DFT results

Formula; System; Theory; Remark; Core-level Xe 3d5/2 binding energy (from the vacuum level of the adsorbate-free surface, calibrated to one measured line) [eV]
Si(111), with one CH3 on each top Si atom; Xe atom (no bond to the surface) of reacted XeF2 (split into Xe (with no bond to the surface), CH3F (with CH3 from the slab, with no bond to the surface) and F (on Si)), coverage 0.87 per nm²; PBEsol ΔSCF on r2SCAN+rVV10 geometries; "its lab check passed, but had no case like this; other products may be lower"; 675.28